Calculated properties

Zn replacing Al in rhombohedral InAlGaScO6 (space group #146) (1 in 4) was studied in DFT (LDA), where its substitutional energy equals 6.17 eV.

Within rSCAN, a neutral vacancy (site 1 of 3) in open-framework Si (Si24) (36-atom cell) (remark: doubtful: the moment doesn't fit the electron count, so bands are partly filled on this k-mesh) is found to have a total spin moment m_s of the cell of 1.547 μB and a largest local magnetic moment (spin contribution) of 0.220 μB.

Within PET-OMat-S (machine-learned potential), rhombohedral Cd5STe4(11-20) surface (space group #160) (4.5 Å film) is found to have an E_surf of 0.15 J/m².

Within DFT (LDA), NbWO4 (space group Cmmm) is found to have a cell volume per atom of 11.1 A^3/atom.